Simulation summary

NaPS₃ in P2₁, wavelength: 1550
functional: at 1550 nm, r2SCAN carried to HSE06's gap by Miller's rule
largest effective NLO coefficient among phase-matching directions at 1550 nm: 9.75 pm/V
NLO FOM d²/n³ (phase-matched, 1550 nm): 11.83 pm²/V²
powder SHG coefficient at 1550 nm: 8.00 pm/V
maximum SHG coefficient d for parallel pump and harmonic polarizations at 1550 nm: 12.09 pm/V

CsYCoS₃ in Cmcm
functional: r2SCAN linear response, mean field
Néel temperature in the mean-field approximation (linear response): 149 K

LaRhTl5 in P4/mmm
functional: r2SCAN meta-GGA
density: 11.54 g/cm³
formation energy with respect to competing phases: -6 meV per atom
E_coh: 3.12 eV atom⁻¹
electronic DOS g(EF): 0.37 per eV per atom

ZnCo₂Se₄ in Fd3̄m
functional: r2SCAN meta-GGA
density: 6.41 g/cm³
formation energy with respect to competing phases: 24 meV per atom
E_coh: 3.47 eV atom⁻¹